First-principles data

Mg5S2Te3 [No. 119] was studied in DFT (PBEsol), where its ΔH_f equals -1.03 eV per atom.
Within PET-OMAD-S (machine-learned potential), K6Au2Se3S [R3] is found to have a ΔH_f of -0.94 eV per atom.
ScRhNiCd [F-43m] was studied in DFT-LDA, where its ΔH_f equals -0.48 eV per atom.
TiZn2 [No. 189] was studied in r²SCAN+SOC, where its ΔH_f equals -0.21 eV per atom.
Within r²SCAN+rVV10, SrPbCu2O2Te2 [P3m1] is found to have a ΔH_f of -1.02 eV per atom.
Pt2Ni2AgIrAl6 [I4mm] was studied in LAK (remark: doubtful: it includes the strain energy of another functional's geometry), where its ΔH_f equals -0.65 eV per atom.
FrLiCuPo2 [No. 119] was studied in rev-vdW-DF2 (remark: doubtful: it includes the strain energy of another functional's geometry), where its ΔH_f equals -0.50 eV per atom.
Within r²SCAN+rVV10, TiNiGe [No. 189] is found to have a ΔH_f of -0.69 eV per atom.
SrAgIn [C2/m] was studied in PET-OMat-S (machine-learned potential), where its ΔH_f equals -0.39 eV per atom.
Within HSE06 hybrid DFT, GdAgO2 [No. 166] is found to have a ΔH_f of -2.26 eV per atom.
Within DFT-LDA, CsMgZn3As3 [No. 25] (remark: doubtful: it includes the strain energy of another functional's geometry) is found to have a ΔH_f of -0.37 eV per atom.
Within DFT (PBEsol), MgCu2HfTe4 [I-42m] is found to have a ΔH_f of -0.35 eV per atom.
Within r2SCAN meta-GGA, SnGe3S8 [No. 5] is found to have a ΔH_f of -0.43 eV per atom.
SrCaIr2Si2 [No. 99] was studied in HSE06 hybrid DFT, where its ΔH_f equals -0.86 eV per atom.
Within PET-MAD-S 1.6 (machine-learned potential), CdPb4S2Se3 [No. 44] is found to have a ΔH_f of -0.49 eV per atom.
InGaAl2Sb3As [No. 8] was studied in DFT-LDA, where its ΔH_f equals -0.18 eV per atom.